First-principles data

With r2SCAN, we obtain for ThAu2Tl [Fm-3m] a formation energy of -0.56 eV per atom. Calculations on AuSbTe [No. 156] with r2SCAN+D4 yield a magnetic moment of 0.00 μB per atom. With G0W0 from r2SCAN (with r2SCAN's spin-orbit coupling added), we obtain for SrHI (strontium hydride iodide) [No. 129] a calculated least direct gap by G0W0 with spin-orbit coupling of 5.27 eV and a calculated excess of the least direct gap over the band gap by G0W0 with spin-orbit coupling of 0.18 eV. With r2SCAN+rVV10, we obtain for In3ICl2 [P21/m] a volume of 30.6 Å³ per atom. With an independent-particle absorption spectrum (r2SCAN, shifted to HSE06's gap), we obtain for NbSe₂Br₂ [No. 2] (remark: by direct transitions alone, 0.14 eV above the indirect gap) a photon energy at which absorption reaches 1 per μm of 1.84 eV. Calculations on γ-NH4Br [P4/nmm] with r2SCAN+D4 yield a magnetic moment of 0.00 μB per atom. With PBEsol with the coupling to phonons, we obtain for MoAlSi [No. 43] a Sommerfeld coefficient γ of 5.45 mJ/(mol K²). Calculations on Bi4I3Br [Cm] with HSE06 yield a calculated least direct gap of 1.18 eV.